First-principles data

Formula, Space group, Case, Functional, Remark, Result, experiment
InGaSSe₂, -, ultrathin sheet, r2SCAN-L, doubtful, ionization potential (IP) 4.79 eV, -
tetragonal WV₄, I4/m, -, MS2, doubtful: it includes the strain energy of another functional's geometry, E_f -0.04 eV/atom, -
trigonal HfVS₄, P-3m1, -, rMS-RPBEl, doubtful: it includes the strain energy of another functional's geometry, E_f -1.07 eV/atom, -
B2 PdAl, Pm-3m, -, DFT-PBEsol, -, E_f -0.90 eV/atom, PdAl (phase not stated): formation enthalpy -180 kJ/mol
orthorhombic TiBrClI₂, Cmmm, 2 + 2 superlattice, HSE06+D3, -, V/N 33.0 Å^3/atom, -
orthorhombic Au₂Zn₃Cu₃, Pmmm, 1 + 1 superlattice, LAK, -, electronic DOS in a window of about ±0.4 eV centered on the Fermi energy 0.274 states/eV per atom, -
orthorhombic Mo₂AsP, Pmm2, 2 + 2 superlattice, DFT-PBEsol, -, E_f -0.51 eV/atom, -
Zn2SeS, P4/mmm, 3 + 3 superlattice, v2-sregTM, -, calculated E_gap 0.00 eV, -
orthorhombic BaAg₂ZnGe, Imm2, -, optB86b-vdW, -, electronic DOS in a window of about ±0.4 eV centered on the Fermi energy 0.376 states/eV per atom, -
trigonal TiNbPd₄Al₂, P-3m1, 2 + 2 superlattice, DFT-PBEsol, -, electronic DOS in a window of about ±0.4 eV centered on the Fermi energy 0.612 states/eV per atom, -
MgSnSi₂O₆, -, "ultrathin sheet, two layers, parallel, Sn over Si", r2SCAN+D3(BJ), doubtful, CBM depth below vacuum 0.71 eV, -
anatase TiO₂, I4₁/amd, -, DFT-HSE06, -, calculated E_gap 3.70 eV, band gap 3.2 eV (anatase)
monoclinic In₂GaAlSb₄, Cm, -, PET-OMAD-S (machine-learned potential), -, Hill shear modulus 24.04 GPa; Young's modulus (Voigt–Reuss–Hill average) 61.26 GPa; polycrystalline Poisson's ratio ν (Hill average) 0.274; empirically estimated Vickers hardness 3.630 GPa; polycrystalline longitudinal sound velocity 3.807 km s⁻¹; isotropic aggregate VS 2.123 km s⁻¹, -
orthorhombic HfScNb₂, Cmm2, -, DFT-HSE06, -, calculated E_gap 0.00 eV, -
orthorhombic LaCoInGaBi, Pmmm, 1 + 1 superlattice, DFT-HSE06, -, electronic DOS in a window of about ±0.4 eV centered on the Fermi energy 0.409 states/eV per atom; Hill shear modulus 30.60 GPa; Young's modulus (Voigt–Reuss–Hill average) 80.20 GPa; polycrystalline Poisson's ratio ν (Hill average) 0.310; polycrystalline longitudinal sound velocity 3.682 km s⁻¹; isotropic aggregate VS 1.931 km s⁻¹, -
trigonal YLu, P-3m1, 2 + 2 superlattice, DFT-HSE06, -, calculated E_gap 0.00 eV, -
trigonal Cs₂Al₂BiAsH₂, P3m1, 2 + 2 superlattice, DFT-r2SCAN, -, calculated E_gap 0.21 eV, -
In2BrCl, Pmmn, 2 + 2 superlattice, DFT-PBEsol, doubtful, conduction-band effective mass 0.24 m₀, -
SnAt₂, -, ultrathin sheet, DFT-r2SCAN, -, CBM depth below vacuum 3.71 eV, -
tetragonal NbWGa, I4mm, -, PET-OMat-S (machine-learned potential), -, bulk modulus B0 187 GPa, -
tetragonal Co₆NiPt, P4/mmm, 2 + 2 superlattice, EAM (force field), -, V/N 11.6 Å^3/atom, -
orthorhombic SnGeO₄, Cmmm, -, TASK, -, calculated E_gap 2.69 eV, -
Mn2Fe4SnSi, P4/mmm, 1 + 1 superlattice, WC, -, magnetic moment per atom 0.77 Bohr magnetons per atom, -
LaYMnRh2, Pmmm, 1 + 1 superlattice, MS2, -, electronic DOS in a window of about ±0.4 eV centered on the Fermi energy 0.747 states/eV per atom; spin polarisation of the electronic states near the Fermi level -17.11 %; largest single-site spin moment (m_max) 3.911 μB, -
NbVFe, P4/mmm, 1 + 1 superlattice, DFT-PBEsol, -, bulk modulus B0 203 GPa, -
tetragonal Fe₆AlGa, P4/mmm, 1 + 1 superlattice, PET-OMat-S (machine-learned potential), -, V/N 11.8 Å^3/atom, -
tetragonal ScInN₂, P-42₁m, 2 + 2 superlattice, evGW@r2SCAN, -, calculated E_gap 2.57 eV, -
tetragonal CsAuSe₂, P4/mbm, -, MS1, -, calculated E_gap 1.35 eV, -
tetragonal Cu₆InSn, P4/nmm, 2 + 2 superlattice, DFT-PBEsol, -, bulk modulus B0 133 GPa, -
tetragonal Pt₂NiGa, I4/mmm, -, DFT-PBEsol, -, magnetic moment per atom 0.10 Bohr magnetons per atom, -
orthorhombic Ta₂NiIrP₂, Pmn2₁, 2 + 2 superlattice, DFT (LDA), -, electronic DOS in a window of about ±0.4 eV centered on the Fermi energy 0.543 states/eV per atom, -
MoWB2O8, P-4, 1 + 1 superlattice, rSCAN, -, electronic DOS in a window of about ±0.4 eV centered on the Fermi energy 0.239 states/eV per atom; spin polarisation of the electronic states near the Fermi level 79.35 %; largest single-site spin moment (m_max) 1.399 μB, -